Computed values

crystal, system, method, remark, "segregation energy from the ninth atomic layer to the sixth atomic layer, negative if favorable [eV]", "segregation energy from the ninth atomic layer to the top atomic layer, with that site's H gone to the gas as ½ H2 (negative if favourable) [eV]"
H:Si(001)-2×1, "neutral Al atom on Si's site, slab area 2.36 nm² per cell", RPBE//r2SCAN+rVV10, "r2SCAN+rVV10 missed its lab check; a state is metallic, and so sensitive to the k-mesh", -0.01, -0.29